With r²SCAN, we obtain for Ti$_{3}$Cd/amorphous SiO$_{2}$ (remark: a learned potential made the glass) an EWF of 3.79 eV, a vacuum work function of the electrode cleaved from the insulator of 3.71 eV and an unrelaxed work of separation of 1.46 J m-2.

With r²SCAN, we obtain for Ir3Ta on amorphous SiO2 (remark: a learned potential made the glass) an EWF of 4.74 eV, a vacuum work function of the electrode cleaved from the insulator of 4.73 eV and an unrelaxed work of separation of 1.24 J m-2.

Calculations on Ni$_{3}$Tc/amorphous ZrO$_{2}$ with r²SCAN (remark: a learned potential made the glass; this method failed a lab check: effective work function on HfO₂) yield an EWF of 4.40 eV.

With r²SCAN, we obtain for AlSc/amorphous ZrO$_{2}$ (remark: a learned potential made the glass; this method failed a lab check: effective work function on HfO₂) an EWF of 3.68 eV.

With r²SCAN, we obtain for InSb/amorphous SiO$_{2}$ (remark: a learned potential made the glass) an EWF of 4.05 eV, a vacuum work function of the electrode cleaved from the insulator of 3.94 eV and an unrelaxed work of separation of 0.191 J m-2.

With r²SCAN, we obtain for Ba3Au on amorphous Al2O3 (remark: a learned potential made the glass; this method failed a lab check: effective work function on HfO₂) an EWF of 3.23 eV.

With r²SCAN, we obtain for Pt/amorphous HfO$_{2}$ (remark: a learned potential made the glass; this method failed a lab check: effective work function on HfO₂) an EWF of 5.09 eV.

With r²SCAN, we obtain for Ir$_{3}$Pt/amorphous SiO$_{2}$ (remark: a learned potential made the glass) an EWF of 5.13 eV, a vacuum work function of the electrode cleaved from the insulator of 5.26 eV and an unrelaxed work of separation of 0.632 J m-2.